Calculated properties

Within r²SCAN with semicore states, an O atom (bonded to 1 In, 1 Ga and 1 Zn at 1.80 to 2.10 Å) in amorphous InGaZnO4 (cooled at 270 K/ps) (defect-free, quenched sample 2) (remark: such values missed their lab check; a learned potential made the glass; the sign means little, as η is near 1) is found to have a quadrupole coupling C_Q of ¹⁷O of 4.47 MHz.